When Zr2SiGeO8 [I-4m2] is calculated with HISS, the computed smallest direct gap is 7.832 eV.
When orthorhombic Cu₂MoTi [Imm2] is calculated with HSE06, the density of states within about 0.2 eV of the Fermi level is 0.505 states/eV per atom and the mean Fermi velocity is 3.506 10⁵ m/s.
When ilmenite-type O₃SnZn [R3̄] (uniaxial [0001] strain of +3.6%) is calculated with WC, the lowest optical phonon at the zone centre (negative if imaginary) is 107.1 cm⁻¹.
We ran Stillinger-Weber (force field) on Zn4SeS2Te [I-4] and found that its shear modulus (Hill average) is 34.97 GPa, its Young's modulus (Hill average) is 91.81 GPa, its highest zone-centre vibration of the computed cell is 436.5 cm⁻¹, its energy of mixing from Zn4Se3Te and Zn4S3Te in the I-42m structure is -0.059 meV/atom, its Poisson's ratio (Hill average) is 0.313 and its longitudinal speed of sound in a polycrystal is 5.149 km/s.
We ran r2SCAN on Sr3La3P3TeSe2 [Cm] and found that its mean electronic relative permittivity is 7.464 and its long-wavelength refractive index (mean over directions) is 2.732.
We ran LDA on Pt2Al [Fm-3m] (on the lattice of Au2Al) and found that its density of states within about 0.2 eV of the Fermi level is 0.334 states/eV per atom and its mean Fermi velocity is 9.236 10⁵ m/s.
When tetragonal Al₂CoMoNi₂ [I4/mmm] is calculated with EAM (force field), the volume is 13.8 Å³ per atom.
We ran PBEsol on orthorhombic CN₃NbZr₃ [Amm2] and found that its density of states within about 0.2 eV of the Fermi level is 0.326 states/eV per atom, its shear modulus (Hill average) is 171.6 GPa, its Young's modulus (Hill average) is 425.4 GPa, its Poisson's ratio (Hill average) is 0.240, its longitudinal speed of sound in a polycrystal is 8.186 km/s and its transverse speed of sound in a polycrystal is 4.789 km/s.
We ran rVV10 on trigonal GeS₆TiZr [P3m1] and found that its volume is 21.0 Å³ per atom.
When monoclinic PdPtSr₄ [C2/m] is calculated with HISS, the density of states within about 0.2 eV of the Fermi level is 0.299 states/eV per atom.
We ran r2SCAN on tetragonal AsCuGa₂Te₂ [I4̄m2] (remark: without LO-TO splitting) and found that its highest zone-center phonon frequency is 249 cm⁻¹.
When orthorhombic AsAuKNa [Ama2] is calculated with r2SCAN, the hole mass (harmonic mean over directions) is 0.739 m_e.
We ran PBEsol on tetragonal As₂LaNiTi [I4̄m2] (lattice parameters set to SrTiNiAs₂ values) and found that its resistivity times mean free path, ρλ (along c) is 19.78 10⁻¹⁶ Ω m².
We ran PBEsol on trigonal LuN₂Sc [P3m1] and found that its volume is 12.1 Å³ per atom.
We ran r2SCAN on V6N [P-31m] and found that its volume is 12.4 Å³ per atom.
We ran TASK on monoclinic C₂NaSe₂ [C2/m] and found that its hole mass (harmonic mean over directions) is 0.421 m_e.
We ran r²SCAN+rVV10 on CsRb3Cu2O4 [Amm2] (remark: doubtful: it includes the strain energy of another functional's geometry) and found that its formation energy is -1.14 eV per atom.
When hexagonal GaPtZr [P6₃/mmc] (+1.5% strain along [112̄0], no Poisson relaxation) is calculated with PET-MAD-S 1.6 (machine-learned potential), the lowest optical phonon at the zone centre (negative if imaginary) is -59.22 cm⁻¹.
We ran HSE06 on tetragonal Ge₃RhSr [I4mm] and found that its elastic constant C33 is 154.8 GPa, its elastic constant C44 is 35.93 GPa, its Poisson's ratio (Hill average) is 0.309, its longitudinal speed of sound in a polycrystal is 4.566 km/s, its transverse speed of sound in a polycrystal is 2.402 km/s and its elastic Debye temperature is 294.6 K.
We ran DD-PBE0 on monoclinic GaN₆Sc₂Y₃ [C2/m] (lattice parameters set to Y₃Sc₂InN₆ values) and found that its computed band gap is 1.26 eV.
We ran rVV10 on tetragonal Be₄S₃Se [I4mm] and found that its volume is 16.8 Å³ per atom.
When rhombohedral Pb₂SiSn [R3m] is calculated with r2SCAN, the bulk modulus is 40 GPa.
When tetragonal CsF₄TlZn [I4mm] is calculated with HSE06, the computed band gap is 5.45 eV.
We ran PET-OMat-S (machine-learned potential) on hexagonal AlHNaSb [P6₃mc] and found that its bulk modulus is 26 GPa.
When triclinic Cd₂SSe₂TeZn₂ [P1] is calculated with r2SCAN (remark: without LO-TO splitting), the highest zone-center phonon frequency is 285 cm⁻¹.
When trigonal AuLaP₂Zn [P3m1] is calculated with PBEsol, the volume is 20.0 Å³ per atom.
When Cu2SnSiO6 [Pmm2] (+2.25% shear strain between [100] and [010]) is calculated with SCAN (remark: not the ground state), the largest spin moment on one atom is 0.706 μB.
We ran GFN1-xTB (tight binding) on rhombohedral AlGa₃N₄ [R3m] (uniaxial [112̄0] strain of -1.6%) and found that its volume is 12.7 Å³ per atom.
We ran PBEsol on WAu5 [Cmmm] and found that its lowest optical phonon at the zone centre (negative if imaginary) is 59.75 cm⁻¹.
When tetragonal GeMg₂Rh₄Zr [P4/mmm] is calculated with SevenNet-0 (machine-learned potential), the lowest optical phonon at the zone centre (negative if imaginary) is 70.53 cm⁻¹.
We ran HSE06 on tetragonal F₆K₂NaZn [I4/m] and found that its volume is 14.6 Å³ per atom.
We ran r2SCAN on HfSiGe2O8 [Cmmm] and found that its volume is 9.7 Å³ per atom.